Computed values

formula  symmetry  theory  average volume per atom [Å³ per atom]
Sr2SnSb2  Immm, #71  DFT (PBEsol)  32
Cu2CoS3  Pmmn, #59  PET-MAD-S 1.6 (machine-learned potential)  17
ordered SrZr0.5Ti0.5O3  Fm-3m, #225  vdW-DF3-opt2  13
V3Cr3Ge2  R32, #155  hybrid DFT (HSE06)  12